We ran r²SCAN on neutral interstitial Si in SnSi6 (C2/m) (in the tin-rich limit, using a cell of 42 atoms) and found that its formation energy is 3.72 eV.

When a neutral O interstitial in Ni6Zn2Ge (P-62m) (27-atom cell, from the pure elements) is calculated with LDA (remark: doubtful: it includes the strain energy of another functional's geometry), the formation energy is -0.43 eV.